At the r2SCAN level, TaVB4 (P6/mmm) shows a unit-cell edge length a of 3.047 angstrom, a c of 6.306 angstrom, a density of 9.011 g/cc and an avg. NN distance r_NN of 1.960 angstrom.
According to PBEsol, BSiPN4 (R3) (+4.5% biaxial strain in the (10-10) plane) has a wavenumber of the lowest-lying optical phonon at the Brillouin zone centre (negative if imaginary) of 243.5 cm-1, an ε_∞ (isotropic average) of 3.918 and a long-wavelength index of refraction (isotropic average) of 1.979.